DFT results

formula  space group  system  functional  remark  result
S<sub>8</sub>SnTi<sub>3</sub>  P-3m1, trigonal  two-dimensional crystal, 1-layer slab  PBE+D3(BJ)  doubtful  density of states within about 0.2 eV of the Fermi energy 0.072 states/eV per atom
Al<sub>3</sub>As<sub>8</sub>Ga<sub>4</sub>In  Pm, monoclinic  -  GGA-PBEsol  -  calculated band gap E<sub>g</sub> 0.60 eV